Computed values

| compound | symmetry | system | functional | result |
|---|---|---|---|---|
| PtHf2Si2 | C2/m | keeping the Hf2NiSi2 lattice | DFT (LDA) | density of states within about 0.2 eV of the Fermi level 0.469 states/eV per atom |
| Sc3S2 | R-3m | -4.5% biaxial strain in the (10-10) plane, other dimensions held | DFT-r2SCAN | mean distance to the nearest neighbour 2.505 Å; shortest distance from Sc to its first shell of neighbours 2.504 Å; longest distance from Sc to its first shell of neighbours 2.553 Å |
| ordered PbHf0.6Ti0.4O3 | R3m | at a pressure of 15 GPa | DFT-HSE06 | theoretical band gap 3.8 eV |
| Na3SbO4 | P-43n | - | MACE-MPA-0 (machine-learned potential) | longitudinal speed of sound in a polycrystal 4.527 km/s; transverse speed of sound in a polycrystal 2.287 km/s; elastic Debye temperature 305.5 K |
| Bi2PbS4 | Cmcm | - | DFT-PBEsol | median energy of the optical transitions 2.815 eV |
| ordered Hf0.25Zr0.25Ti0.5PdCuIn | I-42m | - | PET-OMat-S (machine-learned potential) | lowest optical phonon at the zone centre (negative if imaginary) 22.24 cm⁻¹ |
| NiCo4Ir3 | P4mm | keeping the Ir3Co4Pt lattice | DFT-PBEsol | density of states within about 0.2 eV of the Fermi level 1.394 states/eV per atom; spin polarisation near the Fermi level -19.07 %; largest spin moment on one atom 1.742 μB; orbital moment of the most magnetic element 0.066 μB |
| Al5Sr4Si | Amm2 | - | DFT-PBEsol | lowest optical phonon at the zone centre (negative if imaginary) 61.64 cm⁻¹ |
| Li2BeSiTe4 | I-42m | - | MACE-MPA-0 (machine-learned potential) | bulk modulus 31 GPa |
| MnCrHf2 | Fm-3m | - | DFT-PBEsol | elastic constant C12 100.5 GPa; elastic constant C44 54.62 GPa; largest spin moment on one atom 1.842 μB; Poisson's ratio (Hill average) 0.318; longitudinal speed of sound in a polycrystal 4.420 km/s; transverse speed of sound in a polycrystal 2.282 km/s |
| Au2Ti | P6/mmm | - | DFT-r2SCAN | density of states within about 0.2 eV of the Fermi level 0.683 states/eV per atom; mean Fermi velocity 4.469 10⁵ m/s; shear modulus (Hill average) 39.60 GPa; Young's modulus (Hill average) 110.0 GPa; elastic constant C11 252.7 GPa; elastic constant C12 186.9 GPa |
| Bi4LiSb3O14 | C2/c | - | r²SCAN+D3(BJ) | lowest optical phonon at the zone centre (negative if imaginary) 48.83 cm⁻¹; mean electronic relative permittivity 4.995; long-wavelength refractive index (mean over directions) 2.235 |